HSE06-D3(BJ)//r²SCAN+rVV10 gives the reaction F* + BuSH → SBu* + HF (BuSH = butanethiol) on amorphous SiO2 with 4.1 F per nm² (1.45 nm² cell) (remark: r2SCAN+rVV10 missed its lab check on barriers; one patch of a glass that a learned potential made; the slab has a lower form) an Ea from the adsorbed state of 1.83 eV and a ΔETS (vs. separated reactants) of 1.11 eV.
r²SCAN+rVV10 predicts that the reaction Ge2H6(g) + H* → GeH3* + GeH4(g) (exchange with a surface group; the molecule's Ge atom gives one of its own H atoms to the leaving group, and takes the surface's) at a surface Si atom on H-terminated Si(110) (1.25 nm² cell) (remark: not checked against measurements; a lower path may exist) has an activation barrier from the adsorbed state of 1.50 eV, a relative energy of the transition state (zero = separated reactants) of 1.27 eV, a ΔE‡_rev (adsorbed products) of 1.49 eV and an overall activation energy, largest rise from any state to a later one, with desorption included of 1.50 eV.
ωB97M-V//r²SCAN+rVV10 gives the reaction N-InMe2* + NH3 → N-InMe(NH2)* + CH4 (co-reactant's ligand exchange; following N-H* + InMe3 → N-InMe2* + CH4; the grafted In is bonded to one N and two NH2 of the surface) on NH2/NH-terminated β-Si3N4(0001) (6.0 NH2 nm⁻², 6.0 NH nm⁻²) (1.50 nm² cell) (remark: r2SCAN+rVV10 missed its lab check on barriers) an activation barrier from the adsorbed state of 1.48 eV, a relative energy of the transition state (zero = separated reactants) of 1.10 eV and a ΔE‡_rev (adsorbed products) of 1.79 eV.